First-principles data

rhodium (111) coating on lithium tantalate (10−10) by r2SCAN+rVV10 (remark: this method failed a lab check: a work of adhesion's change between two substrates) => ideal work of separation 1.46 J m-2, interfacial work of adhesion (bounded above by 2γ of the metal) 1.46 J m-2, Young–Dupré contact angle 117 deg
tetragonal hafnium oxide (001)/monoclinic niobium pentoxide (111) by r2SCAN+rVV10 => ideal work of separation 1.70 J m-2, d_min (film–substrate) 2.12 Å, interface dipole 0.10 eV
monoclinic bismuth oxide (11-1)/tetragonal zirconia (101) by r2SCAN+rVV10 => ideal work of separation 1.05 J m-2, d_min (film–substrate) 2.04 Å, interface dipole -1.14 eV
tetragonal CoPt (101)/orthorhombic Cu3Al (100) by r2SCAN+rVV10 => ideal work of separation 3.97 J m-2, d_min (film–substrate) 2.55 Å, contact potential Vc 0.33 eV
hexagonal zirconium (10-11)/cubic terbium monotelluride (100) by r2SCAN+rVV10 => ideal work of separation 1.98 J m-2, d_min (film–substrate) 2.89 Å, contact potential Vc 0.58 eV
hexagonal Ta5N6 (10-10)/tetragonal CuBS2 (101) by r2SCAN+rVV10 (remark: this method failed a lab check: work of separation) => ideal work of separation 2.79 J m-2
cubic thorium monophosphide (100)/hexagonal PtSn (10-10) by r2SCAN+rVV10 => ideal work of separation 1.68 J m-2, d_min (film–substrate) 2.59 Å, contact potential Vc -1.62 eV
Ag(001) on ZnO(11−20) (wurtzite structure) by r2SCAN+rVV10 (remark: this method failed a lab check: a work of adhesion's change between two substrates) => ideal work of separation 1.08 J m-2, interfacial work of adhesion (bounded above by 2γ of the metal) 1.08 J m-2, Young–Dupré contact angle 99 deg